Computed values

NaBiZr2O6 in P4mm / HSE06@PBE / computed minimum direct band gap 4.434 eV
Hf2ZrTiO8 in Cmmm, ε_biax = -2.4% in the (010) plane / HSEsol / computed minimum direct band gap 4.418 eV
CuBiO2 in P3m1, under an applied pressure of 4 GPa / GW (G0W0@PBE) / computed minimum direct band gap 1.550 eV
InAl2As3 in P3m1 / LAK / computed minimum direct band gap 1.546 eV
GeSi2O6 in C222 / DFT-PBEsol / computed minimum direct band gap 4.462 eV
GaP / DFT-HSE06 / computed minimum direct band gap 2.893 eV [experiment: smallest direct gap 2.88 eV]
NaLiSiH6 in F-43m, under uniaxial strain of +0.5% in the [111] direction / HSE06@PBE / computed minimum direct band gap 2.903 eV
Y2HfTiO7 in Cm / DFT-PBE / computed minimum direct band gap 4.364 eV
ZnO, under uniaxial strain of +1.5% in the [11-20] direction / GLLB-SC / computed minimum direct band gap 2.307 eV [experiment: unstrained ZnO (P63mc): band gap 3.3 eV (298 K)]
CdZnIn4O8 in F-43m, -0.75% uniaxial strain along [001] / HSE06@PBE / computed minimum direct band gap 2.643 eV
Al2PAs in P-4m2 / GW (G0W0@PBE) / computed minimum direct band gap 2.121 eV
Mg3CdO4 in Pm-3m, ε_biax = -0.5% in the (111) plane / DFT-HSE06 / computed minimum direct band gap 4.534 eV
SnGe2Te3 in Cm / DFT-PBEsol / computed minimum direct band gap 0.344 eV
Pb3STe2 in I4/mmm, +1.6% biaxial strain in the (001) plane / DFT-r2SCAN / computed minimum direct band gap 0.698 eV
RbYF4 in R-3m / HSE06@PBE / computed minimum direct band gap 9.395 eV
Zr2N2S in P63/mmc, -3% uniaxial strain along [1-100] / HSE06@PBE / computed minimum direct band gap 2.917 eV